Calculated properties

Calculations on the gas-phase reaction of the precursor Ru(cod)(CO)₂ with the co-reactant CH₄, giving RuH(CH₃)(cod)(CO)₂ by oxidative addition (cod: 1,5-cyclooctadiene) with r2SCAN-D4//ωB97X-D3(BJ) (remark: the same calculation in ωB97M-V missed its lab check on transition metals' reaction enthalpies) yield an enthalpy change from reactants to products at 298 K of 8.1 kJ mol⁻¹.
With ωB97M-V//ωB97X-D3(BJ), we obtain for the gas-phase ligand exchange NiCl2 + Si(CH3)3(N(CH3)2) → Ni(N(CH3)2)Cl + SiCl(CH3)3 (remark: not checked against measurements) an enthalpy change from reactants to products at 298 K of 4.9 kJ mol⁻¹, a reaction Gibbs energy ΔrG at 100 °C and 1 bar of -0.1 kJ mol⁻¹, a reaction Gibbs energy ΔrG at 200 °C and 1 bar of -1.9 kJ mol⁻¹, a reaction Gibbs energy ΔrG at 300 °C and 1 bar of -3.8 kJ mol⁻¹ and a reaction Gibbs energy ΔrG at 400 °C and 1 bar of -5.7 kJ mol⁻¹.
Calculations on the gas-phase ligand exchange BHBr2 + AlH3 → BH2Br + AlH2Br with PW6B95-D3(BJ)//ωB97X-D3(BJ) (remark: not checked against measurements) yield an enthalpy change from reactants to products at 298 K of -84.2 kJ mol⁻¹.
With PW6B95-D3(BJ)//ωB97X-D3(BJ), we obtain for the gas-phase ligand exchange Ni(CH2CHCH2)Cp + In(CH3)3 → Ni(CH3)Cp + In(CH2CHCH2)(CH3)2 (remark: not checked against measurements) an enthalpy change from reactants to products at 298 K of 103.8 kJ mol⁻¹.
With r2SCAN-D4//ωB97X-D3(BJ), we obtain for the gas-phase formation of SiH₂ClN(CH₃)₂ and TiHCl₃ from SiH₃N(CH₃)₂ and TiCl₄ via ligand exchange (remark: not checked against measurements) an enthalpy change from reactants to products at 298 K of 71.2 kJ mol⁻¹.
With PBE0-D3(BJ)//ωB97X-D3(BJ), we obtain for the gas-phase formation of Nb(C₂H₅)(CH₃)₂Cl₂ and Zn(C₂H₅)(CH₃) from Nb(CH₃)₃Cl₂ and Zn(C₂H₅)₂ via ligand exchange (remark: not checked against measurements) an enthalpy change from reactants to products at 298 K of -16.4 kJ mol⁻¹.
Calculations on the gas-phase formation of WHBr₄ and SiBr(CH₃)₃ from WBr₅ and SiH(CH₃)₃ via ligand exchange with ωB97M-V//ωB97X-D3(BJ) (remark: not checked against measurements; strong spin-orbit coupling is left out) yield an enthalpy change from reactants to products at 298 K of -42.4 kJ mol⁻¹, a reaction Gibbs energy ΔrG at 100 °C and 1 bar of -45.7 kJ mol⁻¹, a reaction Gibbs energy ΔrG at 200 °C and 1 bar of -46.5 kJ mol⁻¹, a reaction Gibbs energy ΔrG at 300 °C and 1 bar of -47.2 kJ mol⁻¹ and a reaction Gibbs energy ΔrG at 400 °C and 1 bar of -47.9 kJ mol⁻¹.
With r2SCAN-D4//ωB97X-D3(BJ), we obtain for the abstraction WOF₄(g) + SiCl₃(g) → WOF₃(g) + SiCl₃F(g) (remark: the same calculation in ωB97M-V missed its lab check on transition metals' reaction enthalpies; strong spin-orbit coupling is left out) an enthalpy change from reactants to products at 298 K of -72.5 kJ mol⁻¹.
Calculations on the gas-phase ligand exchange Ni(acac)2 + Al(CH3)2Cl → Ni(acac)Cl + Al(acac)(CH3)2 (acac: acetylacetonate) with ωB97M-V//ωB97X-D3(BJ) (remark: not checked against measurements; a ground state's spin is unsure) yield an enthalpy change from reactants to products at 298 K of -65.4 kJ mol⁻¹, a reaction Gibbs energy ΔrG at 100 °C and 1 bar of -63.8 kJ mol⁻¹, a reaction Gibbs energy ΔrG at 200 °C and 1 bar of -63.8 kJ mol⁻¹, a reaction Gibbs energy ΔrG at 300 °C and 1 bar of -63.8 kJ mol⁻¹ and a reaction Gibbs energy ΔrG at 400 °C and 1 bar of -63.8 kJ mol⁻¹.
Calculations on the insertion channel of the gas-phase GeH₂ + SiH(CH₃)₃ reaction leading to CH₃GeH₂SiH(CH₃)CH₃ with PW6B95-D3(BJ)//ωB97X-D3(BJ) yield an enthalpy change from reactants to products at 298 K of -150.4 kJ mol⁻¹.
With PW6B95-D3(BJ)//ωB97X-D3(BJ), we obtain for the gas-phase reaction CoCp(CO)2 + Si(OCH3)(OSiH3)3 → Co(CH3O)(CO)2 + Si(OSiH3)3(cyclo[CHCHCHCHCH]) (second reactant: a molecular model of a methoxy group; surface modeled: silica) (remark: not checked against measurements) an enthalpy change from reactants to products at 298 K of 224.6 kJ mol⁻¹.
With PW6B95-D3(BJ)//ωB97X-D3(BJ), we obtain for the abstraction RuF₅(g) + CH₃(g) → RuF₄(g) + CH₃F(g) (remark: the same calculation in ωB97M-V missed its lab check on transition metals' reaction enthalpies) an enthalpy change from reactants to products at 298 K of -216.4 kJ mol⁻¹.
Calculations on the gas-phase formation of SiF₃I and AlFI₂ from SiF₄ and AlI₃ via ligand exchange with ωB97M-V//ωB97X-D3(BJ) (remark: not checked against measurements) yield an enthalpy change from reactants to products at 298 K of 44.5 kJ mol⁻¹, a reaction Gibbs energy ΔrG at 100 °C and 1 bar of 34.1 kJ mol⁻¹, a reaction Gibbs energy ΔrG at 200 °C and 1 bar of 30.8 kJ mol⁻¹, a reaction Gibbs energy ΔrG at 300 °C and 1 bar of 27.4 kJ mol⁻¹ and a reaction Gibbs energy ΔrG at 400 °C and 1 bar of 24.0 kJ mol⁻¹.
With CCSD(T)//ωB97X-D3(BJ), we obtain for the protolytic elimination of HF from Ga(CH₃O)F₂ + CH₃OH to form Ga(CH₃O)₂F in the gas phase an enthalpy change from reactants to products at 298 K of 18.2 kJ mol⁻¹.
With PW6B95-D3(BJ)//ωB97X-D3(BJ), we obtain for the gas-phase reaction Rh[MeC(NMe)2](CO)₂ + NH₂ → Rh(CH₃NC(CH₃)NCH₂)(CO)₂ + NH₃ (Me-amd: N,N'-dimethylacetamidinate) (remark: the same calculation in ωB97M-V missed its lab check on transition metals' reaction enthalpies) an enthalpy change from reactants to products at 298 K of -95.0 kJ mol⁻¹.
With r2SCAN-D4//ωB97X-D3(BJ), we obtain for the homogeneous gas reaction in which Ir(CH₂CHCH₂)(CO)₃ oxidatively adds N₂H₄ to afford Ir(CH₂CHCH₂)(NH₂)₂(CO)₃ (remark: the same calculation in ωB97M-V missed its lab check on transition metals' reaction enthalpies) an enthalpy change from reactants to products at 298 K of -37.3 kJ mol⁻¹.